RuTbB2 (space group Pnma) by r²SCAN => states at the Fermi level per eV per atom of its element (Tb 5d) 0.43, states at the Fermi level per eV per atom of its element (Ru 4d) 1.33, states at the Fermi level per eV per atom of its element (B 2p) 0.33
Sc3Rh2Ge4 (space group C2/m) by r²SCAN => states at the Fermi level per eV per atom of its element (Sc 3d) 0.84, states at the Fermi level per eV per atom of its element (Rh 4d) 0.60, states at the Fermi level per eV per atom of its element (Ge 4s) 0.026, states at the Fermi level per eV per atom of its element (Ge 4p) 0.25
Cu4NaF8 (space group C2/m) by r2SCAN+U => states at the Fermi level per eV per atom of its element (Cu 3d) 2.52, states at the Fermi level per eV per atom of its element (F 2p) 0.24
Cu3SrGe (space group P4/nmm) by r²SCAN => states at the Fermi level per eV per atom of its element (Sr 4d) 0.81, states at the Fermi level per eV per atom of its element (Cu 3d) 0.072, states at the Fermi level per eV per atom of its element (Ge 4s) 0.066, states at the Fermi level per eV per atom of its element (Ge 4p) 0.31
Mn4CrTi3 (space group P4/mmm) by r²SCAN => states at the Fermi level per eV per atom of its element (Ti 3d) 0.59, states at the Fermi level per eV per atom of its element (Cr 3d) 0.45, states at the Fermi level per eV per atom of its element (Mn 3d) 0.72
Ni9VTi2 (space group P4/mmm) by r²SCAN => states at the Fermi level per eV per atom of its element (Ti 3d) 0.17, states at the Fermi level per eV per atom of its element (V 3d) 1.51, states at the Fermi level per eV per atom of its element (Ni 3d) 0.17
MoUC2 (space group Pnma) by r²SCAN => states at the Fermi level per eV per atom of its element (U 6d) 0.15, states at the Fermi level per eV per atom of its element (U 5f) 1.56, states at the Fermi level per eV per atom of its element (Mo 4d) 0.49, states at the Fermi level per eV per atom of its element (C 2p) 0.099
TaWAl2 (space group Pm) by r²SCAN => states at the Fermi level per eV per atom of its element (Ta 5d) 0.48, states at the Fermi level per eV per atom of its element (W 5d) 0.52, states at the Fermi level per eV per atom of its element (Al 3p) 0.16